{"compound": "tetragonal KN₃", "space_group": "I4/mcm, #140", "method": "r2SCAN+rVV10", "density [g/cm³]": 2.13, "cohesive energy [eV/atom]": 4.07, "experiment": "density 2.038 g/cm³"}
{"compound": "MnFeO(AsO₄)", "space_group": "C2/c, #15", "method": "r2SCAN+U", "density [g/cm³]": 4.49}
{"compound": "CsLa₂I₅", "space_group": "I4/mcm, #140", "method": "r2SCAN+rVV10", "density [g/cm³]": 5.51, "cohesive energy [eV/atom]": 3.73}
{"compound": "CeSi2", "space_group": "I41/amd", "method": "DFT (r2SCAN)", "density [g/cm³]": 5.34, "energy above competing phases [meV/atom]": -15, "cohesive energy [eV/atom]": 5.11, "states at Fermi level [per eV per atom]": 0.71, "experiment": "density 5.45 g/cm³ (X-ray density)"}
{"compound": "ThPb", "space_group": "P4/mmm, #123", "method": "DFT (r2SCAN)", "density [g/cm³]": 12.03, "energy above competing phases [meV/atom]": 64, "cohesive energy [eV/atom]": 4.80, "states at Fermi level [per eV per atom]": 0.54, "experiment": "ThPb (tetragonal, related to α-ThSi2, I41/amd): density 12.51 g/cm³ (X-ray density, X-ray powder diffraction)"}
{"compound": "CaYAsTe", "space_group": "P21/m", "method": "DFT (PBE)", "density [g/cm³]": 4.82, "energy above competing phases [meV/atom]": 88, "cohesive energy [eV/atom]": 4.39}
{"compound": "Ti₃SbH₃", "space_group": "Pm3̄n, #223", "method": "DFT (r2SCAN)", "density [g/cm³]": 5.82, "energy above competing phases [meV/atom]": 12, "cohesive energy [eV/atom]": 3.92, "states at Fermi level [per eV per atom]": 0.35}
{"compound": "Nb₂NiOs₅", "space_group": "P4/mmm, #123", "method": "DFT (r2SCAN)", "density [g/cm³]": 17.16, "cohesive energy [eV/atom]": 7.39, "states at Fermi level [per eV per atom]": 0.86}
{"compound": "ThCo₂Si₂", "space_group": "I4/mmm, #139", "method": "DFT (r2SCAN)", "density [g/cm³]": 8.62, "energy above competing phases [meV/atom]": -103, "cohesive energy [eV/atom]": 5.69, "states at Fermi level [per eV per atom]": 0.52}
{"compound": "Na₃La₂(BO₃)₃", "space_group": "Amm2, #38", "method": "DFT (r2SCAN)", "density [g/cm³]": 4.09, "energy above competing phases [meV/atom]": -2, "cohesive energy [eV/atom]": 6.11}
{"compound": "Rb₂PtTe₂", "space_group": "Immm, #71", "method": "DFT (r2SCAN)", "density [g/cm³]": 5.83, "energy above competing phases [meV/atom]": -50, "cohesive energy [eV/atom]": 3.30}
{"compound": "RuIF₅", "space_group": "P1̄, #2", "method": "r2SCAN+rVV10", "density [g/cm³]": 4.51, "cohesive energy [eV/atom]": 3.42}
{"compound": "BaCdSi", "space_group": "I4₁md, #109", "method": "DFT (r2SCAN)", "density [g/cm³]": 5.18, "energy above competing phases [meV/atom]": 67, "cohesive energy [eV/atom]": 2.97, "states at Fermi level [per eV per atom]": 0.33}
{"compound": "Rb₂TaIBr₆", "space_group": "Fd3̄m, #227", "method": "DFT (r2SCAN)", "density [g/cm³]": 3.57, "energy above competing phases [meV/atom]": 60, "cohesive energy [eV/atom]": 3.20}
{"compound": "Pb₄MnO₅", "space_group": "P2₁/m, #11", "method": "r2SCAN+U", "density [g/cm³]": 7.38}
{"compound": "NaLi2TaO4", "space_group": "Pmn21", "method": "DFT (r2SCAN)", "density [g/cm³]": 4.70, "energy above competing phases [meV/atom]": 53, "cohesive energy [eV/atom]": 5.54}
{"compound": "BrF", "space_group": "P1", "method": "r2SCAN+rVV10", "density [g/cm³]": 3.81, "cohesive energy [eV/atom]": 1.79}
{"compound": "Y₂GeTe", "space_group": "R3̄m, #166", "method": "DFT (PBE)", "density [g/cm³]": 5.66, "energy above competing phases [meV/atom]": -42, "cohesive energy [eV/atom]": 4.85, "states at Fermi level [per eV per atom]": 0.15}
{"compound": "Ni3Bi2S2", "space_group": "Pmmn", "method": "DFT (r2SCAN)", "density [g/cm³]": 8.56, "energy above competing phases [meV/atom]": 23, "cohesive energy [eV/atom]": 3.79, "states at Fermi level [per eV per atom]": 0.29, "experiment": "Ni3Bi2S2 (parkerite, Pmc21): density 8.4 g/cm³"}
{"compound": "NaGeP", "space_group": "P6₃mc, #186", "method": "DFT (r2SCAN)", "density [g/cm³]": 3.25, "energy above competing phases [meV/atom]": -24, "cohesive energy [eV/atom]": 3.15}
{"compound": "Nb₄BeB₃", "space_group": "Pmm2, #25", "method": "DFT (r2SCAN)", "density [g/cm³]": 7.26, "energy above competing phases [meV/atom]": -3, "cohesive energy [eV/atom]": 6.73, "states at Fermi level [per eV per atom]": 0.24}
{"compound": "LiMnNiSi", "space_group": "P3̄m1, #164", "method": "DFT (r2SCAN)", "density [g/cm³]": 4.46, "energy above competing phases [meV/atom]": 100, "cohesive energy [eV/atom]": 3.85, "states at Fermi level [per eV per atom]": 0.39}
{"compound": "Cs₃MnTe₃", "space_group": "P6₃/m, #176", "method": "DFT (PBE)", "density [g/cm³]": 3.46, "energy above competing phases [meV/atom]": 129, "cohesive energy [eV/atom]": 2.61, "states at Fermi level [per eV per atom]": 1.17}
{"compound": "MgNiH₆", "space_group": "P4₂/mmc, #131", "method": "DFT (r2SCAN)", "density [g/cm³]": 2.39, "energy above competing phases [meV/atom]": 66, "cohesive energy [eV/atom]": 2.61}
{"compound": "alpha-BeCl₂", "method": "r2SCAN+rVV10", "density [g/cm³]": 2.04, "energy above competing phases [meV/atom]": 16, "cohesive energy [eV/atom]": 3.86, "experiment": "density 1.89 g/cm³ (α' (metastable, orthorhombic body-centred, SiS2 type), X-ray); BeCl2 (phase not stated): cohesive energy 245.4 kcal/mol, or 3.547 eV per atom (298 K)"}
{"compound": "KCaMnO₄", "space_group": "Fdd2, #43", "method": "DFT (r2SCAN)", "density [g/cm³]": 3.13, "energy above competing phases [meV/atom]": 24, "cohesive energy [eV/atom]": 4.80}
{"compound": "ZnBe₄S₅", "space_group": "I4̄, #82", "method": "DFT (r2SCAN)", "density [g/cm³]": 2.83, "energy above competing phases [meV/atom]": 13, "cohesive energy [eV/atom]": 4.31}
{"compound": "La₃Ti₂N₅I₂", "space_group": "I4/mmm, #139", "method": "DFT (r2SCAN)", "density [g/cm³]": 5.84, "energy above competing phases [meV/atom]": -100, "cohesive energy [eV/atom]": 5.81}
{"compound": "Rb2Tl2Al3F13", "space_group": "C2/m", "method": "r2SCAN+rVV10", "density [g/cm³]": 5.07, "energy above competing phases [meV/atom]": 30, "cohesive energy [eV/atom]": 4.83}
{"compound": "MgTiVB₆", "space_group": "P6̄m2, #187", "method": "DFT (PBE)", "density [g/cm³]": 4.07, "energy above competing phases [meV/atom]": 32, "cohesive energy [eV/atom]": 6.13, "states at Fermi level [per eV per atom]": 0.28}
{"compound": "VMo₃Ni₂B₄", "space_group": "Amm2, #38", "method": "DFT (r2SCAN)", "density [g/cm³]": 8.27, "energy above competing phases [meV/atom]": 62, "cohesive energy [eV/atom]": 6.06, "states at Fermi level [per eV per atom]": 0.34}
{"compound": "YCu₄AuS₄", "space_group": "C2/c, #15", "method": "DFT (PBE)", "density [g/cm³]": 5.94, "energy above competing phases [meV/atom]": 39, "cohesive energy [eV/atom]": 3.97}